Computed values

| Formula | Symmetry | Case | Method | Remark | Ideal cleavage strength (rigid separation, estimated at the opening where the r2SCAN stress peaks) [GPa] |
|---|---|---|---|---|---|
| cubic aluminium nitride (AlN) | F-43m, #216 | cleavage fracture on (100) planes, fracture surfaces ending in N and Al layers respectively, originally 1.09 Å apart | PBEsol on rescaled r²SCAN geometries | not checked against measurements | 82.8 |